DFT results

With PBEsol, we obtain for Si3C2 in Cm, no. 8 (ε_biax = -0.8% in the (001) plane) a lowest optical phonon at the zone centre (negative if imaginary) of 151.6 cm⁻¹. Calculations on VIrNi in P6_3/mmc, no. 194 with PBEsol (remark: without LO-TO splitting) yield a top optical phonon of 295 cm⁻¹. Calculations on NaTlSeTe in I2_12_12_1, no. 24 with LDA (remark: doubtful: it includes the strain energy of another functional's geometry) yield an energy of formation of -0.42 eV per atom. With PET-MAD-S 1.6 (machine-learned potential), we obtain for Ag2ZnHfTe4 in I-42m, no. 121 a bulk modulus of 46 GPa. Calculations on LaAl2Si2 in P-3m1, no. 164 (ε_biax = +2% in the (0001) plane) with PBEsol (remark: without LO-TO splitting) yield a top optical phonon of 347 cm⁻¹. With r²SCAN, we obtain for AgAl2O3Br in Cm, no. 8 a calculated band gap of 1.26 eV. Calculations on Pb4CdSTe4 in R-3m with r²SCAN yield a calculated band gap of 0.72 eV. With HSE06+D3(BJ), we obtain for In2Sb2Te5Se in Pm, no. 6 a volume of 28.9 Å³ per atom. Measurements on Sr2AlTaO6 (Fm-3m) find a static permittivity of 11.78 (cubic, ordered). With r²SCAN, we obtain for double perovskite strontium aluminum tantalate in Fm-3m, no. 225 a static permittivity of 23.2. With r2SCAN+SOC, we obtain for TiSi4TaC6 in P3m1, no. 156 (remark: doubtful: the average over energy may be far from the value at the Fermi level itself, and can even change the other way) a density of states within about 0.4 eV of the Fermi level of 0.163 states/eV per atom. Calculations on ZrSn2S4Se2 in Cm, no. 8 with HSE06+D3(BJ) (remark: without LO-TO splitting) yield a top optical phonon of 342 cm⁻¹. With AM05, we obtain for Nb3Mo5 in Amm2, no. 38 a volume of 16.0 Å³ per atom. Calculations on CuScBiCrO6 in Cm, no. 8 with r²SCAN yield an energy of formation of -1.97 eV per atom. With PBEsol, we obtain for Sr2Ag2Al in Immm, no. 71 a density of states within about 0.2 eV of the Fermi level of 0.571 states/eV per atom, a shear modulus (Hill average) of 19.05 GPa, a Young's modulus (Hill average) of 49.87 GPa, a Drude plasma energy (mean over directions) of 3.947 eV, a resistivity times mean free path, ρλ (mean over directions) of 18.00 10⁻¹⁶ Ω m² and a Poisson's ratio (Hill average) of 0.309. With PBEsol, we obtain for Ti2VGeSi5 in C2, no. 5 a resistivity at 300 K of 14.3 μΩ cm. With HSEsol, we obtain for BaSr3Au2O4I2 in Cm, no. 8 (remark: doubtful: it includes the strain energy of another functional's geometry) an energy of mixing from Ba2AuO2I and Sr2AuO2I in the R-3m structure of 5.459 meV/atom. With OFR2, we obtain for Sc2Y in I4/mmm, no. 139 a volume of 26.8 Å³ per atom. Calculations on costibite cobalt antimony sulfide with PET-OMat-S (machine-learned potential) yield a lowest optical phonon at the zone centre (negative if imaginary) of 110.5 cm⁻¹. Calculations on TaZr2C3 in P4/nmm with MS-PBEl (remark: doubtful: it includes the strain energy of another functional's geometry) yield an energy of formation of -0.80 eV per atom. With optB88-vdW, we obtain for Co7Al in Fm-3m, no. 225 a net moment of 1.18 μB per atom. With PBEsol, we obtain for Ga6P3NSb2 in Cm, no. 8 an energy of formation of -0.16 eV per atom. With vdW-DF2, we obtain for Sr2CuO2F2 in I4/mmm a density of states within about 0.2 eV of the Fermi level of 0.111 states/eV per atom. With EAM (force field), we obtain for TiPtCu4 in F-43m a bulk modulus of 166 GPa. Calculations on NbWPt2 in Pmmm, no. 47 with AM05 yield a volume of 15.3 Å³ per atom. With r2SCAN-L, we obtain for InAl3P2As2 in R3m, no. 160 (ε_biax = +1% in the (0001) plane) an energy relative to the unstrained cell of 2.039 meV/atom and a mean in-plane stress, positive in tension of 1.602 GPa. With PET-OMAD-S (machine-learned potential), we obtain for Ta2WTi in F-43m a shear modulus (Hill average) of 27.70 GPa, a Young's modulus (Hill average) of 78.99 GPa, an elastic constant C11 of 206.9 GPa, an elastic constant C12 of 163.2 GPa, an elastic constant C44 of 32.46 GPa and a Poisson's ratio (Hill average) of 0.426. With revTPSS, we obtain for NbW3 in Pm-3n a volume of 16.3 Å³ per atom. Calculations on SrLa2Se4 in Fd-3m, no. 227 with r²SCAN (remark: without LO-TO splitting) yield a top optical phonon of 183 cm⁻¹. With SevenNet-0+D3(BJ) (machine-learned potential), we obtain for Cs3Rb2LiSb2 in R-3m a lowest optical phonon at the zone centre (negative if imaginary) of 23.09 cm⁻¹. Calculations on HgZn4Te5 in I-4, no. 82 with PBEsol (remark: doubtful) yield a static permittivity of 13.4. With SevenNet-0 (machine-learned potential), we obtain for Pt2RhZn in Pmm2, no. 25 (remark: without LO-TO splitting) a top optical phonon of 179 cm⁻¹. Calculations on WTaS2Se2 in P-6m2, no. 187 with r²SCAN yield a density of states within about 0.2 eV of the Fermi level of 0.409 states/eV per atom.